Calculated properties

In2AlAsN2 (Cm)
functional: PBE
remark: doubtful
density of electronic states g(E) within roughly 0.4 eV on either side of the Fermi level: 0.172 states/eV per atom

LiGaTe2 (lithium gallium telluride) (R3m), (11-20) surface, t_film = 8.7 Å
functional: PET-OMat-S (machine-learned potential)
specific surface energy: 0.15 J/m^2

TiMoNi4 (C2/m), (110) surface, 10.1 Å film
functional: PBE
work function φ: 3.87 eV

keatite (silicon dioxide) (P43212), (001) surface, t_film = 9.1 Å
functional: MS2
ionization potential (IP): 8.06 eV
experimental value: SiO2 (amorphous): ionisation energy = 9.4 eV

Hg3SeTe2 (P3m1), neutral Te vacancy (site 1 of 2), 24-atom cell, from the pure elements
functional: PBEsol
energy of formation: 1.75 eV

SnGe7C4 (Cm)
functional: PBEsol
density of electronic states g(E) within roughly 0.4 eV on either side of the Fermi level: 0.145 states/eV per atom

Hf3Zr2C2N3 (Cm), neutral vacancy on the C sublattice (V_C) (next to 5 Hf and 1 Zr), vs. pure elements, 30 atoms/cell
functional: r2SCAN
remark: doubtful: it includes the strain energy of another functional's geometry
energy of formation: 2.49 eV

(110) half-Heusler TiPtGe surface, t_film = 8.4 Å
functional: PBEsol
average nearest-neighbour interatomic distance: 2.500 Å
z_max − z_min of the slab's atomic positions: 6.326 Å
shortest interatomic distance: 2.474 Å

antifluorite lithia, neutral vacancy on the Li sublattice (V_Li), 48-atom supercell, Li-rich conditions
functional: r²SCAN+rVV10
remark: doubtful: it includes the strain energy of another functional's geometry
energy of formation: 4.07 eV

MnFeB2, film, in (100) orientation,, thickness: approx. 7 Å, indexing: ordered cell, substitution: V for outermost Fe
functional: PBEsol
average nearest-neighbour interatomic distance: 1.930 Å
out-of-plane distance between the outermost atoms: 6.056 Å
separation between a replacement atom and the closest atom in the rest of the thin film: 2.150 Å

Mn6TeSe5 (R32)
functional: r2SCAN
maximum spin magnetic moment on a single atom: 4.276 Bohr magnetons

PtPdGeSi (Pmn21), (100) surface, 8.9 Å film
functional: PW91
remark: doubtful: it includes the strain energy of another functional's geometry
specific surface energy: 1.26 J/m^2

GeSi5N8 (Pm), neutral vacancy on the N sublattice (V_N) (site 3 of 8), 28 atoms per supercell
functional: PBE
remark: doubtful
total magnetization of the cell: 0.499 Bohr magnetons
maximum spin magnetic moment on a single atom: 0.074 Bohr magnetons

InGa2Al3P3As3 (Cm)
functional: PBEsol+D3(BJ)
remark: doubtful: it includes the strain energy of another functional's geometry
mixing energy relative to GaAlPAs and InAlPAs in the R3m structure: -2.874 meV per atom

GaScO3 (P3m1)
functional: HSE06
calculated direct gap Eg,dir: 3.323 eV

IrRh5, film, in (100) orientation,, t_film ≈ 13 Å, surface ∥ parent {111}_cubic, outermost Rh → Cu
functional: PBE
calculated VBM–CBM gap: 0.00 eV